Simulation summary

formula, symmetry, case, theory, remark, workfunction [eV]
Ti6Sn2O, Fm-3m, "(111) surface, 4.8 Å film", LDA, -, 4.19
Sc2CoGa, Fm-3m, "(110) surface, 9.0 Å film", r2SCAN, not the ground state; doubtful, 3.66
Y2ZnAl, Fm-3m, "(110) surface, 12.6 Å film", HISS, -, 3.76
AuNiSn6(10-10) surface, R-3, 3.7 Å thick, HSE06, -, 4.41
MoNbW(001) surface, C2/m, 9.0 Å thick, r2SCAN, -, 3.10
Mo5Ti2(0001) surface, R-3m, 6.4 Å thick, rMS-RPBEl, -, 3.55
Al2Ge2Tb(11-20) surface, P-3m1, 4.2 Å thick, PBEsol, -, 3.95
CaCu2Si(11-20) surface, R-3m, 8.1 Å thick, HSE06, doubtful, 3.70